Simulation summary

r2SCAN+rVV10//rev-vdW-DF2 predicts that the reaction Ir(Me-amd)* → Ir* + Me-amd* on Si-terminated IrSi(011) (axes b < a < c) (Me-amd: N,N'-dimethylacetamidinate) (remark: the same calculation in rev-vdW-DF2 missed its lab check) has a forward barrier E$_a$,fwd, referenced to the adsorbed reactant of 1.00 eV.

binary-encounter-Bethe (BEB) theory on Hartree-Fock orbitals with an ωB97M-V threshold gives gaseous BMe(PH3) (name: methyl(phosphine)boron) (remark: not checked against measurements; a ground state's spin is unsure) a Maxwellian EII rate coefficient at kT_e = 2 eV of 1.1e-15 m³/s, a Maxwellian EII rate coefficient at kT_e = 3 eV of 5.2e-15 m³/s, a Maxwellian EII rate coefficient at kT_e = 5 eV of 2.2e-14 m³/s and a Maxwellian EII rate coefficient at kT_e = 10 eV of 8.8e-14 m³/s.

HSE06 hybrid DFT gives F interstitial in amorphous In-Ga-Zn-O (In:Ga:Zn = 3:1:2) (at a site where it rests at charge -1 as a fluoride ion, with F bonded to In at 2.17 Å, In at 2.26 Å, Fermi level at the conduction band minimum, against ½F2) (remark: a learned potential made the glass; not checked against measurements; one site in one model) a defect formation energy, q = -1 of -3.68 eV.

ωB97X-D3(BJ) gives the protolytic elimination of C$_2$H$_6$ from Al(C$_2$H$_5$)$_3$ + CH$_3$OH to form Al(C$_2$H$_5$)$_2$(CH$_3$O) in the gas phase an entropy change from separated reactants to the transition state on the singlet potential energy surface at 298 K and 1 bar of -169.9 J/(mol K) and a ΔZPE‡ (singlet, relative to separated reactants) of -1.4 kJ/mol.

r2SCAN meta-GGA gives an O atom (bonded to 2 In and 1 Zn; 3.99 Å from the defect) at an O vacancy (charge +2; the missing O was bonded to 2 Ga and 1 Zn; nearest metals Ga at 2.1 Å, Ga at 2.7 Å, Zn at 2.7 Å, Ga at 3.4 Å and Zn at 3.9 Å) in amorphous InGaZnO4 (cooled at 270 K/ps) (remark: such values missed their lab check; a learned potential made the glass; the sign means little, as η is near 1) a ¹⁷O C_Q of 4.32 MHz and a quadrupole asymmetry parameter η of 0.91.

LAK + Boltzmann transport with a constant mean free path gives TiP [P6$_3$/mmc] (r2SCAN structure) (remark: not checked against measurements) a transverse orbital magnetoresistance Δρ/ρ at Bλ = 100 T nm (averaged over three axes) of 2.3 %, a transverse orbital magnetoresistance Δρ/ρ at Bλ = 1000 T nm (averaged over three axes) of 54 %, an orbital magnetoresistance with field parallel to current (average of three axes, B times mean free path = 100 T nm) of 1.2 % and an orbital magnetoresistance with field parallel to current (average of three axes, B times mean free path = 1000 T nm) of 19 %.

DD-r2SCAN predicts that an interstitial H atom in 3C-SiC (in its lowest form at each charge) (remark: not checked against measurements) has an Ω$_{rel}$ for q = -1 with E$_F$ at the valence-band maximum of 2.5 Å3, a relaxation volume in charge state -1 with the Fermi level at the conduction band minimum of 2.8 Å3, a sensitivity of the defect formation energy to biaxial tensile strain in the (001) plane, charge state -1, electron chemical potential at the VBM of -49 meV/% and a first derivative of the defect formation energy with respect to tensile strain, [110] uniaxial stress, q = -1, Fermi level pinned at the top of the valence band of -26 meV/%.

DFT (PBEsol) predicts that Ir-site Ti impurity at the 60° dislocation (b = 1/2⟨110⟩) in Ir [Fm-3m] (Burgers vector 1/2⟨110⟩, line along ⟨110⟩, glide plane (111), one defect per 8.1 Å of line) has a distance between Ti and its closest neighboring atom in the bulk of 2.67 angstrom and a q_Löwdin(Ti), bulk of 0.27 e.

HSE06 hybrid DFT gives substitutional N at the O site in a-InGaZnO with In:Ga:Zn = 3:1:1 (at an O site originally bonded to In at 2.12 Å, In at 2.24 Å, In at 2.34 Å, In at 2.37 Å, Fermi level at the conduction band minimum, against ½N2 and ½O2) (remark: a learned potential made the glass; not checked against measurements, and a related check on crystals missed; a single hole may be bound too weakly; one site in one model) a defect formation energy, q = 0 of 4.84 eV.

r2SCAN meta-GGA gives an O atom (bonded to 2 In and 1 Zn; 2.39 Å from the defect) at interstitial H (charge +1; as a hydroxyl; nearest metals Ga at 2.4 Å, In at 2.6 Å, In at 2.7 Å, In at 3.0 Å and Ga at 3.3 Å) in amorphous In-Ga-Zn-O (In:Ga:Zn = 2:2:1) (remark: not checked against measurements; a learned potential made the glass; includes a lasting rearrangement of the glass; without the cell's charged background, about 0.2 eV higher per unit of positive charge; with the core hole its sign may differ) a ΔE$_B$(O 1s, initial state) with respect to the pristine-film O average of -0.36 eV and an initial-state contribution to the O 1s binding energy shift, referenced to the same atom with no defect present of -0.11 eV.

a collision-limit estimate on r2SCAN-D4//PBE0-D3(BJ) gives the gas-phase reaction SnMe3(O2CH) → SnMe3 + O2CH (remark: not checked against measurements) an upper-limit estimate of log10(k$_∞$ / s⁻¹) at T = 200 °C of -22.1, an upper-limit estimate of log10(k$_∞$ / s⁻¹) at T = 300 °C of -14.9 and an upper-limit estimate of log10(k$_∞$ / s⁻¹) at T = 400 °C of -9.9.

r2SCAN+rVV10 predicts that single Ir atom on Se-deficient freestanding monolayer InSe, one Se atom removed from the top surface (where it lands from below) has a net Bader charge of Ir of -0.37 e, a Hirshfeld spin moment of Ir of 0.50 Bohr magnetons, a spin moment of the whole cell (N↑ − N↓) of 1 Bohr magnetons, a r$_{min}$(Ir–Se) of 2.31 angstrom and a r$_{min}$(Ir–In) of 2.53 angstrom.

HSE06-D3(BJ)//r2SCAN+rVV10 gives the reaction [C2H5O]* + MoCl5 → Cl* + [C2H5O]MoCl4 at a full inhibitor layer of ethanol (bound by EtOH + OH* → C2H5O* + H2O; 5.6 per nm²), less one molecule per cell, on Cu$_2$O(100) with 5.6 bridging OH/nm² (model of native copper oxide) (1.43 nm² cell) (remark: not checked against measurements; from a constrained structure, not a true saddle; its electronic state is in doubt) a transition-state energy relative to the separated reactants of -0.98 eV and an activation energy E$_a$ referenced to the adsorbed state of 0.81 eV.

HSE06 hybrid DFT predicts that wurtzite GaN containing 33.3 at.% lanthanum relative to total cations (stress-free, one quasi-random Ga32La16N48 cell, single domain) (remark: the same calculation in r2SCAN+rVV10 missed its lab check) has a d$_{33}$ of 11.2 pm/V, a d$_{31}$ of -7.1 pm/V, a d$_{15}$ of -14.9 pm/V and an effective piezoelectric coefficient d33,f of a clamped film along c of 4.56 pm/V.

LAK ΔSCF on r2SCAN geometries predicts that a Hf atom (bonded to 6 O at 2.03 to 2.38 Å and 1 Cl at 2.64 Å; bonded to the added Cl; 3.5 Å into the amorphous HfO2 from the electrode's outer plane) at interstitial Cl (2.3 Å into the amorphous HfO2 from the electrode's outer plane) in a stack of TiN(001)/a-HfO$_2$/TiN(001) stack with 5.2 extra O atoms per nm² (remark: atoms' shifts narrowly missed their lab check; one small model of the interface; the stack has a lower, rebuilt form; includes a wider rearrangement of the stack; the shift's zero is unsure by a few tenths of an eV; the frozen core made Hf's shifts 21% too large in test molecules) has a Hf 4f BE shift (reference: mean peak position in defect-free amorphous HfO$_2$, 3–5.5 Å from the metal) of 0.27 eV.

HSE06 on r2SCAN geometries predicts that a Ga atom (bonded to 5 O; 2.67 Å from the defect) at an O vacancy (charge +2; the missing O was bonded to 3 Ga; nearest metals Ga at 2.2 Å, Ga at 2.4 Å, Ga at 2.7 Å, Ga at 3.4 Å and Ga at 3.5 Å) in non-crystalline Ga$_2$O$_3$ (remark: such values missed their lab check; a learned potential made the glass) has a ⁷¹Ga quadrupole coupling C_Q (eQV_zz/h) of 19.9 MHz.

RPBE//rev-vdW-DF2 gives adsorbed CH$_3$CH$_2$CH$_3$ on Ru(0001) (remark: the same calculation in rev-vdW-DF2 missed its lab check) a chemisorption or physisorption energy (negative if bound) of 0.28 eV and a formation energy referenced to gas-phase CH$_4$ and H$_2$ of 1.88 eV.

ωB97M-V//ωB97X-D3(BJ) gives gaseous ZrCl3Br (name: bromotrichlorozirconium) (remark: not checked against measurements) an adiabatic IP of 10.77 eV, an EA_vert of 1.21 eV, an EA_ad of 1.76 eV and a VDE of the anion of 2.32 eV.

rev-vdW-DF2//r2SCAN+rVV10 gives the etch step HF(g) → F (on 1 Zn) + H (on 1 O) (HF splitting its H-F bond, starting over Zn and O) on bare (10-10) surface of wurtzite ZnO (1.34 nm² cell) (remark: not checked against measurements) a relative energy of the product (separated reactants = 0) of -1.38 eV.

ωB97M-V/SMD//B3LYP-D4 predicts that the aqueous reaction H6F2O4Si4 (SMILES F[Si]1(F)O[SiH2]O[SiH2]O[SiH2]O1) + H2O → SiF2(OH)(OSiH2OSiH2OSiH2OH) (undissociated molecules at 1 mol/L in pure water, no explicit solvent) (remark: checked against only a few measurements) has a Δ$_r$G(25 °C) of 27.1 kJ/mol and an electronic energy of reaction of -6.6 kJ/mol.

RPBE on rescaled r2SCAN geometries predicts that a freestanding 1.37-nm-thick (100)-oriented thin film of ZrN [Fm-3m] (6 atomic layers, 300 K, current along [011]) (remark: not checked against measurements) has a ballistic conductance per unit width at E − E$_F$ = -0.2 eV of 16.3 G₀/nm, a ballistic conductance per unit width at E − E$_F$ = -0.1 eV of 16.2 G₀/nm, a ballistic conductance per unit width at E − E$_F$ = +0.1 eV of 16.7 G₀/nm and a ballistic conductance per unit width at E − E$_F$ = +0.2 eV of 17.7 G₀/nm.

HSE06 hybrid DFT predicts that interstitial Mo in zinc-blende BP [F-43m] (remark: a lower state may be missing; less sure for a partly filled d or f shell; a charge may not be stable; this method missed its lab check) has a (1+/2+) double donor level above the valence band of 0.09 eV and a (1+/2+) double donor level below the conduction band of 1.87 eV.

HSE06 on r2SCAN+rVV10 geometries gives a 5-layer stack of BN in Ab Bc Ab Ca Ac stacking (sites lettered from the bottom, anions in capitals) (remark: not checked against measurements) a VBM relative to the vacuum level above (at 0.95 of the way from Γ to K) of -6.626 eV, a contribution of layer 1 from the bottom to the valence band maximum of 0.00 %, a contribution of layer 2 from the bottom to the valence band maximum of 0.00 %, a contribution of layer 3 from the bottom to the valence band maximum of 1 %, a contribution of layer 4 from the bottom to the valence band maximum of 38 % and a contribution of layer 5 from the bottom to the valence band maximum of 61 %.

DFT-LDA gives ZrO$_2$:Sr (Pca2₁, 6.25% cation-site substitution, 3.12% of O sites vacant for charge balance) (stress-free, one quasi-random Zr30Sr2O62 cell) a mean strain-clamped static permittivity, electronic plus ionic of 25.2, a clamped static relative permittivity along a (long axis) of 21.7, a static relative permittivity ε$_r$ along the b axis at constant strain of 25.6 and an ε$_{33}$^S (static, polar axis c) of 28.4.